First-principles data

Q: What does PBEsol on HSE06 geometries give for Ga on Si's site next to interstitial Fe in diamond cubic Si (Fd-3m) (charge +1, spin 2, about Cs symmetry, nucleus: Si with 3 Si at 2.35 to 2.40 Å, 1 Ga at 2.49 Å and 1 Fe at 2.62 Å, 2.62 Å from the atom with the most spin, mean of 2 alike)?
A: The integrated spin magnetization in the atom's Voronoi volume is 0.080 electrons.

Q: What does r2SCAN on HSE06 geometries give for a pair made of a F atom occupying an O lattice site and a F atom occupying an O lattice site in m-HfO2 (charge -1, spin 1/2, on the O site with 3 Hf at a mean 2.08 Å and the O site with 3 Hf at a mean 2.08 Å, about C1 symmetry, nucleus: F with 2 Hf at 2.16 to 2.17 Å, 1 F at 2.28 Å and 2 O at 2.44 to 2.47 Å, part of the defect, 2.96 Å from the atom with the most spin)?
A: The integrated spin magnetization in the atom's Voronoi volume is 0.007 electrons.